Simulation summary

Q: What does GGA-PBEsol give for a neutral Al vacancy (site 4 of 4) in GaAl7As8 (C2/m) (32-atom cell)?
A: The mean outward shift of the defect site's first shell of neighbours is 0.026 Å and the largest shift of a host atom is 0.212 Å.

Q: What does r²SCAN give for orthorhombic GeNi₂SiTi₂ (Pmn2₁)?
A: The density of states within about 0.4 eV of the Fermi level is 0.468 states/eV per atom.

Q: What does optB86b-vdW give for trigonal AlAsInSb (P3m1)?
A: The volume is 29.3 Å³/atom.

Task: estimate the GGA-PBEsol result for Sn on the Ta site (Sn_Ta) in orthorhombic Ta₂O₅ (tantalum pentoxide) (Cmmm) (1 out of 8) (remark: doubtful: it includes the strain energy of another functional's geometry).
Answer: substitution energy 6.91 eV

Q: What does GGA-PBE give for a neutral Hf vacancy in HfC (P63/mmc) (32-atom cell, C-rich) (remark: doubtful)?
A: The formation energy is 7.11 eV.

Task: estimate the r2SCAN+rVV10 result for a two-dimensional (2D) nanosheet of Br₃Cl₃V₂ (remark: doubtful).
Answer: work function 6.20 eV

Task: estimate the GGA-PBEsol result for the (010) face of orthorhombic CHfN₂Ti₂ (Immm) (8.9 Å thick film) (remark: doubtful: it includes the strain energy of another functional's geometry).
Answer: surface energy 1.57 J/m2

Task: estimate the r2SCAN+SOC result for the (112̄0) face of rhombohedral GaInPSb (R3m) (6.4 Å thick film).
Answer: calculated smallest direct gap 0.498 eV